First-principles data

[r²SCANh] BaAl(BO₃)F₂ (space group P-62c, #190): static ε_r = 8.7
[r2SCAN] Sc₉Al₃N₂ (space group P-3m1, #164): formation energy per atom = -0.90 eV atom⁻¹
[r2SCAN] HfGeH (space group C2/m, #12): formation energy per atom = -0.54 eV atom⁻¹
[r2SCAN] BaCdIn (space group C2/m): density = 6.21 g/cc, E_hull (compound itself excluded from the hull) = 14 meV atom⁻¹, cohesive energy (E_coh) = 2.35 eV atom⁻¹, D(E_F) = 0.65 per eV per atom
[r2SCAN] CaMg2N2 (space group P-3m1): electronic contribution to the dielectric constant from r2SCAN = 5.16
[HSE06] In₂GeS (space group I-42d, #122): κ_ph at 300 K along the most thermally conductive direction, from the BTE at the HSE06 level = 7.55 W/(m K)
[Boltzmann equation in the hybrid HSE06] Ca4Sb2Te (space group I-42d): coherence fraction κ_C/κ_L at 300 K (HSE06, BTE) = 13.88 %, κ_lat anisotropy (most conductive over least conductive direction) at T = 300 K in HSE06 = 1.14, HSE06 lattice thermal conductivity along the least conductive direction at 300 K = 1.44 W/(m K), mean phonon Γ/ω (HSE06, 300 K) = 2.2 %, average lattice thermal conductivity at 300 K from the Boltzmann transport equation (HSE06) = 1.51 W/(m K)
[r2SCAN] Pa₂Pd₂Sn (space group P4/mbm, #127): cell volume per atom = 22.1 Å³/atom
[r2SCAN] Mg₂AlCr₃S₈ (space group R-3m, #166): phonon mean free path at 50% cumulative lattice thermal conductivity at 300 K (BTE, r2SCAN) = 140.7 nm, four-phonon (4ph) share of scattering among the phonons responsible for heat transport at 300 K from the Peierls–Boltzmann equation in r2SCAN = 4.0 %
[r2SCAN] B2 ScCd: density = 5.98 g/cc, E_hull (compound itself excluded from the hull) = -66 meV atom⁻¹, D(E_F) = 0.80 per eV per atom
[Meep, on r²SCAN] Sc₄SbTe₃ (space group I4/mmm, #139): ER of the wire-grid polarizer (WGP) at 365 nm = 19.6 dB, TM transmittance of the wire-grid polarizer at 365 nm = 69 %
[r²SCAN+rVV10, at 300 K with vibrations] NaGaTe₂ (space group I4/mcm, #140): vibrationally corrected r²SCAN volume at 300 K = 29.09 Å³/atom
[r2SCAN] Na₈SnO₆ (space group P6₃cm, #185): κ_L along the highest-κ direction at 300 K (r2SCAN, BTE) = 3.16 W/(m K)
[r²SCAN0] CaFe2O4-type BaDy₂O₄: density = 8.13 g/cc, E_hull (compound itself excluded from the hull) = -28 meV atom⁻¹
[Boltzmann equation in r²SCAN+U] murdochite-type Ni₆MnO₈ (space group Fm-3m, #225) (remark: without scattering by spins): κ_L,max/κ_L,min at 300 K from the r²SCAN+U phonon BTE = 1.00, minimum over directions of the lattice thermal conductivity κ_l at 300 K from Boltzmann transport using r2SCAN with a Hubbard U correction = 16.74 W/(m K), r2SCAN+U direction-averaged lattice thermal conductivity κ_L at 300 K = 16.7 W/(m K)
[r2SCAN] Hf4N3 (space group R-3m): modulus of rigidity (G) = 151 GPa, Young's modulus E = 374 GPa
[r²SCAN, of the electrons alone, at long wavelengths] Cd₃Se₂S (space group Cmc2₁, #36): n_max − n_min = 0.021, refractive index = 2.461
[Boltzmann equation in the hybrid HSE06, with Hg's mass set to 112.4] HgCd₂S₃ (space group Imm2, #44), temperature: 300, mass of: Hg, mass: 112.4: HSE06 Boltzmann-transport mean phonon thermal conductivity at 300 K with mass substitution on one element = 4.87 W/(m K), lattice thermal conductivity along the most conductive direction at 300 K from the Boltzmann transport equation (HSE06, atomic mass of one element changed) = 4.98 W/(m K), smallest eigenvalue of κ_lat (HSE06, phonon BTE, T = 300 K, one element's mass altered) = 4.68 W/(m K), κ_ph along the most conductive direction divided by κ_ph along the least conductive at 300 K (Peierls–Boltzmann equation, HSE06, one element's mass artificially changed) = 1.06, directionally averaged lattice thermal conductivity of the isotopically pure crystal at 300 K from the Boltzmann transport equation using HSE06, with an altered atomic mass for one element = 4.94 W/(m K), average phonon linewidth-to-frequency ratio at 300 K from the HSE06 Boltzmann transport equation with the mass of one element altered = 1.81 %
[HSE06] Sc₂V₄O₉ (space group P-3c1, #165): theoretical smallest direct gap = 2.51 eV
[r²SCAN+rVV10] Mg₄CdTe₅(120) (space group I-4, #82): VBM depth below vacuum = 5.98 eV
[Boltzmann equation in PET-MAD, on a structure that the potential relaxed and DFT didn't, with W's mass set to 92.9] La₆WO₁₂ (space group R-3, #148), temperature: 300, mass of: W, mass: 92.9: direction-averaged lattice thermal conductivity κ_lat at 300 K from the phonon BTE with a machine learning potential and one element's atomic mass altered = 2.71 W/(m K), phonon thermal conductivity κ_ph in the best heat-conducting direction at 300 K with the mass of one atomic species altered (Boltzmann transport, machine learning interatomic potential) = 3.14 W/(m K), phonon thermal conductivity κ_ph in the lowest-κ direction at 300 K, from the Boltzmann equation with an ML potential and a modified mass for one element = 2.50 W/(m K), ratio of κ_ph along the most conductive direction to that along the least conductive at 300 K with one element assigned a different mass (Boltzmann transport, ML force field) = 1.25, directionally averaged lattice thermal conductivity of the isotopically pure crystal at 300 K from the Boltzmann transport equation using a machine-learned interatomic potential, with a modified mass for one element = 2.71 W/(m K), phonon ⟨Γ/ω⟩ at 300 K (MLIP, BTE, modified mass for one element) = 3.40 %
[r2SCAN] Ca₂La (space group Cmcm, #63): incompressibility = 20 GPa
[HSE06] Y2ZrO5 (space group Pnma): κ_ph at 300 K along the most thermally conductive direction, from the BTE at the HSE06 level = 7.30 W/(m K)
[AMSET without the carriers' screening of phonons (r²SCAN's bands fitted to HSE06's, with spin-orbit coupling)] Sr4ZrN4 (space group P-1): fraction of hole scattering due to polar phonons in the pure crystal at 600 K = 96 %, AMSET peak σS² along the most favorable axis divided by σS² along the least favorable axis at equal p-type doping and 600 K = 4.2, maximum p-type power factor along the best axis at 600 K from AMSET = 3.0 μW/(cm K²), electrical conductivity σ computed with AMSET for 10¹⁹ cm⁻³ hole doping at 600 K = 2 S/cm, μ_p from AMSET at 600 K and 10¹⁹ holes/cm³ = 1 cm² V⁻¹ s⁻¹